With DFT-r2SCAN, we obtain for MgHfNi2 (Fm-3m) an imaginary part of the interband dielectric function at 3 eV of 14 and an imaginary part of the interband dielectric function at 5 eV of 10. With r2SCAN+rVV10, we obtain for TlAg2SnCl8 (P-1) a formation energy per atom of -0.9 eV atom⁻¹. Calculations on Ta(NH3)3F5 (P21/c) with r2SCAN+rVV10 shifted to the HSE06 gap yield a threshold energy for direct absorption of 1 per micrometer of 6.80 eV, a calculated absorption edge offset above Eg of 0.07 eV, a threshold energy for direct absorption of 10 per micrometer of 8.32 eV, a coefficient of direct absorption for 589 nm light of 0.00 per μm and an ideal solar cell efficiency η (thickness L = 0.5 μm, direct absorption) of 0.0 %. Calculations on Nb3SnC2 (P63/mmc) with DFT-r2SCAN yield a modulus of rigidity of 99.6 GPa, a Young's modulus (Y) of 256 GPa, a Poisson coefficient of 0.29, a ρ_calc of 8.19 g/cc, a hydrostatic bulk modulus of 198 GPa and an elastic anisotropy (universal index) of 0.06.